First-principles data

crystal, space group, functional, result
NaZnP, P4/nmm, DFT-r2SCAN, avg. Bader charge (Na) 0.83 e; avg. Bader charge (Zn) 0.58 e; avg. Bader charge (P) -1.41 e
orthorhombic BiCmS3, Pnma, DFT-r2SCAN, electron occupation of the 3p subshell per sulfur atom 4.6; band center ε_3p − E_VBM of occupied S states -2.18 eV
Mg5Sn2Si2, Cmce, DFT-r2SCAN, interband part of Im ε(ω) at a photon energy of 3 eV 21; interband part of Im ε(ω) at a photon energy of 5 eV 4.3
BiMg2MnO6, R3, r²SCAN+U, absolute value of eQV_zz/h at the manganese nucleus 2.47 MHz; max. NQR freq. (Mn) 0.742 MHz
rhombohedral RaMg(CO3)2, R-3m, DFT-r2SCAN, ab-plane hole mass 1.4 m0; hole effective mass along the c axis 9.3 m0
monoclinic RaSrCrAmO6, C2/c, DFT-HSE06, maximum magnitude of the atomic-sphere moment μ(Am) 3.93 μ_B; maximum magnitude of the atomic-sphere moment μ(Cr) 2.49 μ_B
tetragonal Zr4RuCu3, P4/mmm, DFT-r2SCAN, absorption cross section per unit volume of a small sphere in water from 400 to 700 nm 20 μm²/μm³; absorption cross section per unit volume of a small sphere in water from 700 to 1350 nm 5.0 μm²/μm³
cubic Rh7Sn, Fm-3m, DFT-r2SCAN, "CIE L* 90; a* (CIELAB colour) -1; CIELAB b* 7; CIE 1976 a,b chroma 7"
tetragonal Co2Al3, I4/mmm, DFT-r2SCAN, absorption cross section per unit volume of a small sphere in water from 400 to 700 nm 11 μm²/μm³; absorption cross section per unit volume of a small sphere in water from 700 to 1350 nm 6.0 μm²/μm³
monoclinic V2Rh6Ir, C2/m, DFT-r2SCAN, bare intraband plasma frequency ħω_p 3.95 eV; smallest principal Drude plasma energy ħω_p 3.71 eV; ħω of the lowest plasmon 9.43 eV; plasmonic FOM (−Re ε/Im ε) at 633 nm 0.44; solar absorptivity of the opaque material 25 %; luminous transmittance of a 10 nm thick film 7 %
orthorhombic Y2Au4Al3, Cmce, DFT-r2SCAN, "plasma frequency 3.15 eV; root mean square (RMS) electron velocity on the Fermi surface 4.60 ×10⁵ m/s; ρλ 24.8 ×10⁻¹⁶ Ω m²; ω_p,min 2.20 eV; ħω_p (max) 4.18 eV; ρλ product along the best axis 15.4 ×10⁻¹⁶ Ω m²"
hexagonal Cr4ZnC2P, P-6m2, DFT-r2SCAN, maximum spin moment within an atomic sphere 1.89 μ_B; energy difference E_non-AM − E_AM between the most stable non-altermagnetic and altermagnetic orders -20 meV per magnetic atom
Nb12Pt3In, Pmmm, DFT-r2SCAN, interband part of Im ε(ω) at a photon energy of 3 eV 17; interband part of Im ε(ω) at a photon energy of 5 eV 11
hexagonal Ca6GaSn2, P-62m, DFT-r2SCAN, spectral reflectance R(λ) at 450 nm 39 %; spectral reflectance R(λ) at 550 nm 61 %; spectral reflectance R(λ) at 633 nm 59 %; spectral reflectance R(λ) at 650 nm 59 %
orthorhombic Mg3IrAg2, Cmmm, DFT-r2SCAN, E_f -0.3 eV/atom
Pd5PtSb2, Pbam, DFT-r2SCAN, bare intraband plasma frequency ħω_p 4.03 eV; smallest principal Drude plasma energy ħω_p 3.96 eV; ħω of the lowest plasmon 14.03 eV; solar absorptivity of the opaque material 41 %; luminous transmittance of a 10 nm thick film 14 %; hyperbolic window width 0.00 eV
monoclinic Na3CrO4, P2_1, r²SCAN+U, VB effective density of states at room temperature 4.9e+20 cm^-3; energy offset ΔE to the next same-spin valence band 0.00 eV; absolute energy difference between the majority- and minority-spin VBMs 2.44 eV
orthorhombic Rb4BrClF2, Imma, r²SCAN+rVV10, volume per atom 29 A^3/atom
YbPb, P4/mmm, DFT-r2SCAN, electron occupation of the 5d subshell per ytterbium atom 1.7; normalized first moment of the occupied Yb 5d projected density of states about E_F -3.51 eV; electron occupation of the 4f subshell per ytterbium atom 13.8; normalized first moment of the occupied Yb 4f projected density of states about E_F -0.44 eV; electron occupation of the 6s subshell per lead atom 1.4; normalized first moment of the occupied Pb 6s projected density of states about E_F -8.76 eV
monoclinic PdPuI6, C2/m, r²SCAN+rVV10, electron effective mass m* (in-plane) 3.2 m0; electron density-of-states effective mass 6.5 m0; CB effective density of states at room temperature 4.1e+20 cm^-3; energy separation to the next conduction band of the same spin 0.14 eV; effective mass of a hole (m*_h) 1.6 m0; effective hole mass in the layer plane 1.1 m0
orthorhombic La5Pd2Ge2, Cmce, DFT-r2SCAN, absolute value of eQV_zz/h at the germanium nucleus 46.4 MHz; max. NQR freq. (Ge) 7.65 MHz
tetragonal La8GeSb5, I-4, r²SCAN+rVV10, volume per atom 32 A^3/atom
non-modulated tetragonal Ni2FeGa, -, DFT-r2SCAN, avg. Bader charge (Ni) -0.33 e; avg. Bader charge (Fe) 0.45 e; avg. Bader charge (Ga) 0.22 e
La2LuSe3, P-3m1, r²SCAN+rVV10, electric field gradient (EFG) V_zz at lanthanum nuclei -1.95 ×10²¹ V/m²; EFG asymmetry (La) 0.00; absolute value of eQV_zz/h at the lanthanum nucleus 9.71 MHz; max. NQR freq. (La) 2.08 MHz; electric field gradient (EFG) V_zz at lutetium nuclei 1.23 ×10²¹ V/m²; EFG asymmetry (Lu) 0.00
monoclinic LiTlDyCl5, C2/c, r²SCAN+rVV10, m_e* 1.70 m0
tetragonal MnPd9Sn2, P4/mmm, DFT-r2SCAN, net magnetization 0.4 μ_B/atom
tetragonal K2CaNpF8, I-4m2, DFT-r2SCAN, neptunium site moment 2.65 μ_B
triclinic C13H15AlN2, P-1, r²SCAN+rVV10, distance to the convex hull 198 meV per atom; cohesive energy E_c 4.88 eV/atom; mass per unit volume 1.34 g cm⁻³
orthorhombic EuZnSn, Pnma, DFT-r2SCAN, "plasma frequency 2.06 eV; root mean square (RMS) electron velocity on the Fermi surface 3.72 ×10⁵ m/s; ρλ 46.7 ×10⁻¹⁶ Ω m²; ω_p,min 1.62 eV; ħω_p (max) 2.25 eV; ρλ product along the best axis 40.5 ×10⁻¹⁶ Ω m²"
tetragonal Au2CuGa, P4/mmm, DFT-r2SCAN, absorption cross section per unit volume of a small sphere in water from 400 to 700 nm 19 μm²/μm³; absorption cross section per unit volume of a small sphere in water from 700 to 1350 nm 3.2 μm²/μm³
Ni3P2S8, P-3m1, r²SCAN+rVV10, elastic constant C11 39.3 GPa; elastic constant C12 13.2 GPa; elastic constant C13 18.6 GPa; elastic constant C33 29.1 GPa; elastic constant C44 18.6 GPa; elastic constant C14 2.7 GPa
MgRhF6, P312, r²SCAN shifted to the HSE06 gap, RI at 589 nm (polarization ⊥ c) 1.82; refractive index along the c axis at 589 nm 1.81